IrF6 adsorbed on Ir(111) with a precoverage of 5.8 CO nm⁻², 1.03 nm² cell | r2SCAN+rVV10//rev-vdW-DF2 (remark: the same calculation in rev-vdW-DF2 missed its lab check on clean surfaces; it binds differently on the clean surface) | ΔΔE_ads vs. clean surface (positive = weaker binding): -0.09 eV
OH⁻-mediated Si–N bond breaking in the Si(NH2)3-NH2 cluster model of silicon nitride in water, 6 further explicit waters, etchant at 1 mol/L, associative path | LC-ωPBE-D3(BJ)/SMD//B3LYP-D4 (remark: this method missed its lab check; in ωB97M-V/SMD it lies below a neighboring minimum, so is no barrier from that side) | G_rel of the 2nd TS (H transfer, 25 °C, reference: reactants at infinite separation): 19.4 kJ/mol | G(TS3, Si-N breaking + H transfer) − G(separated reactants) at 25 °C: 8.5 kJ/mol
In-Ga-Zn oxide (amorphous, 2:1:1 metal atomic ratio), O atom (neighbours Ga at 1.83 Å (which has 4 O), Zn at 1.90 Å (4 O), In at 2.18 Å (3 O); 2.27 Å from the defect) at an O vacancy holding one H (charge -1; as H on metal; the missing O was bonded to 1 In and 2 Ga; nearest metals Ga at 1.9 Å, Ga at 2.0 Å, In at 2.3 Å, In at 3.0 Å and Zn at 3.5 Å) | LAK on r2SCAN geometries (remark: such values missed their lab check; a learned potential made the glass; it may ionize in a larger cell; metals trap two of the electrons, and in HSE06 such forms are almost never as stable as charge +1; the sign means little, as η is near 1) | ¹⁷O C_Q: 3.27 MHz | electric-field-gradient (EFG) asymmetry η: 0.93
zinc-blende gallium arsenide, Ir_Ga, charge +2, atom: Ir with 4 As at 2.37 to 2.38 Å, part of the defect | r2SCAN | ground-state Bader charge of Ir: -0.27 e
amorphous InGaZnO4 with 6.9 OH groups/nm², N atom (bonded to 2 C and Hf; N-C 1.45 Å, N-Hf 2.01 Å; one of 2 alike) of intact adsorbed Hf(NEtMe)4, coverage 0.43 per nm² | PBEsol ΔSCF on r2SCAN+rVV10 geometries (remark: its lab check passed, but had no case like this; one small patch, and a learned potential made the glass; the surface is metastable, as it has a lower form; at best metastable, as a reacted form is lower) | N 1s core-level binding energy (CLBE, from the surface's pre-adsorption vacuum level, aligned to one measured peak): 402.66 eV
the reaction Si(CH3)2* → SiCH3* + CH3* on Al/Cu-terminated θ-CuAl2(101) | optB88-vdW//rev-vdW-DF2 (remark: not checked against measurements) | reaction energy at infinite separation of the adsorbed species: 0.25 eV
bare anatase TiO2(001), etch step *TiCl3 + HCl(g) → *TiCl3-Cl + H (on 1 Cl) (HCl splitting its H-Cl bond; once the site has reacted with 3 HCl), 1.28 nm² cell | RPBE//r2SCAN+rVV10 (remark: not checked against measurements; a barrierless path may exist; a higher saddle may lie on the way; other bonds change too; the product isn't quite the equation's; the saddle covers only a later part of the step; the saddle covers only part of the step; the surface is metastable, as it has a lower form) | reverse reaction barrier: 0.52 eV
oxygen interstitial (O_i) in a-In-Ga-Zn-O with In:Ga:Zn = 3:1:1, mean over sites | r2SCAN + transition-state theory (remark: a learned potential made the glass; not checked against measurements; it may sooner change its charge at most sites; a lower hop is often missed) | decimal logarithm of the lowest-barrier hop rate per second for the O–O dimer bond shifting to another pair of O, charge 0, at 100 °C: -0.1 | decimal logarithm of the lowest-barrier hop rate per second for the O–O dimer bond shifting to another pair of O, charge 0, at 250 °C: 3.8 | decimal logarithm of the lowest-barrier hop rate per second for the O–O dimer bond shifting to another pair of O, charge 0, at 400 °C: 5.9